r²SCAN on r²SCAN+rVV10 geometries predicts that a freestanding TiO2 thin film with (100) surfaces and 2 cation layers derived from the orthorhombic α-PbO2-type structure (Pbcn) (indexed on a 4.5 × 5.5 × 4.9 Å cell, bare) (remark: not checked against measurements; the film left that phase as it relaxed, and what it became depends on the search; these methods wrongly put other TiO2 phases below rutile) has an energy relative to bulk rutile (P42/mnm) of 1126.6 meV per cation.